With r2SCAN+rVV10 with HSE06 band edges, we obtain for a film of hexagonal zinc sulfide (10-10) on bismuth oxyselenide (101) a valence band offset E$_v$(ZnS) − E$_v$(Bi$_2$O$_2$Se) of -1.00 eV. Calculations on a film of lithium oxide (111) on molybdenum diselenide (0001) with r2SCAN+rVV10 with HSE06 band edges yield a valence band offset E$_v$(Li$_2$O) − E$_v$(MoSe$_2$) of -0.45 eV and a conduction band offset E$_c$(Li$_2$O) − E$_c$(MoSe$_2$) of 4.81 eV.